First-principles data

- CuFeS2 (space group No. 82), +4.5% [001] uniaxial strain, lateral dimensions fixed: DFT (PBEsol) (remark: doubtful) ΔE vs. the undeformed cell 10.17 meV/atom
- ordered Hg0.25Mg0.75S (space group No. 160): DFT (PBEsol) Debye temperature derived from elastic moduli 257.1 K
- rutile SnO2 (space group No. 136), -0.8% [110] uniaxial strain: rVV10 ΔE vs. the undeformed cell 0.875 meV/atom, uniaxial stress σ (positive in tension) -2.550 GPa
- TeAsCl (space group No. 156): DFT-LDA heat of formation -0.44 eV/atom
- Na2O (space group No. 136): DFT (PBEsol) (remark: doubtful) directionally averaged hole effective mass (harmonic mean) 1.163 mₑ
- Mn4Pt2CuAg (space group No. 21): HISS (remark: doubtful: the result may have an error that comes from the set-up or the analysis) net spin moment 0.03 μB/atom
- ordered Cs0.5K0.5O4Br0.5Cl0.5 (space group No. 160): rMGGAC calculated E_gap 4.93 eV
- MoBr4 (space group No. 12), +0.8% [001] uniaxial strain: HISS net spin moment 0.20 μB/atom
- calcite-type InBO3, -1% [1-100] uniaxial strain: DFT (PBEsol) (remark: doubtful) directionally averaged hole effective mass (harmonic mean) 1.456 mₑ
- In2Bi3Sb (space group No. 187), -4.5% [0001] uniaxial strain, lateral dimensions fixed: r2SCAN meta-GGA (remark: doubtful: the k-mesh, or the interpolation on it, may be too coarse) mean NN distance 3.097 angstrom, minimum first-shell coordination distance d_min of Bi 3.106 angstrom, longest Bi–X distance (X = first-shell neighbor) 3.645 angstrom
- CuCrTe2 (space group No. 166): DFT (PBEsol) cell volume per atom 26.1 Å^3/atom
- Fe7Ga (space group I4/mmm): HSEsol calculated E_gap 0.00 eV